Computed values

We ran PET-OMat-S (machine-learned potential) on LaCeNiO4 (I4mm) (+1.5% biaxial strain in the (001) plane) (remark: doubtful: it relaxed to a cell whose proportions differ from the given one's by over 8%) and found that its strain-induced change in total energy is 3.636 meV per atom and its average in-plane stress (tensile positive) is 2.853 GPa.

When O5Ta2 (C2/m, No. 12) (-0.5% biaxial strain in the (001) plane) is calculated with optB88-vdW, the strain-induced change in total energy is 0.882 meV per atom and the average in-plane stress (tensile positive) is -2.128 GPa.

When GaIn3SSe3 (P3m1, No. 156) (+1% biaxial strain in the (0001) plane) is calculated with rVV10, the strain-induced change in total energy is 1.321 meV per atom and the average in-plane stress (tensile positive) is 0.724 GPa.

We ran PET-OMat-S+D3(BJ) (machine-learned potential) on Sn2S3Se (P3m1) (-2% biaxial strain in the (0001) plane) and found that its strain-induced change in total energy is 8.831 meV per atom and its average in-plane stress (tensile positive) is -3.140 GPa.

When NbO2 (I41/amd) (-0.5% biaxial strain in the (110) plane) is calculated with PET-OMAD-S (machine-learned potential), the strain-induced change in total energy is 0.462 meV per atom and the average in-plane stress (tensile positive) is -1.254 GPa.

We ran GGA-PBE on Ge2STe (Pm, No. 6) (+1% biaxial strain in the (001) plane) and found that its strain-induced change in total energy is 1.391 meV per atom and its average in-plane stress (tensile positive) is 0.837 GPa.

We ran PET-OMat-S+D3(BJ) (machine-learned potential) on a sheet of BiSbSe2Te (+2.25% biaxial strain in its plane) and found that its strain-induced change in total energy is 6.315 meV per atom and its mean in-plane stress (σxx + σyy)/2 (negative in compression) is 1.498 N/m.

When hcp Ru (P63/mmc) (+1.5% biaxial strain in the (10-10) plane) is calculated with GGA-PBE (remark: doubtful), the strain-induced change in total energy is 11.66 meV per atom.